Simulation summary

We ran r²SCAN on r²SCAN+rVV10 geometries on a free-standing (001) film of 6 cation layers cut from polar orthorhombic (Pca21) HfO2 (polar axis c, 1×2 cell, with 2 × (OH⁻ added on the positive face and H⁺ added on the negative face), doped with 2 Dy for Hf and 1 O vacancy per 52 Å² cell, dopants in the outermost cation layer at the polarization's positive face) (remark: the same calculation in r2SCAN+rVV10 missed its lab check; includes a lasting rearrangement of the host; the doped film is only metastable with the dopants in the middle) and found that its segregation energy from the film's middle (negative if favorable) is -0.153 eV per Dy.